* ordered KTa0.5Nb0.5O3 (space group R3, rhombohedral): PET-OMAD-S (machine-learned potential) energy of mixing from KNbO3 and KTaO3 in the R-3 structure 1.717 meV/atom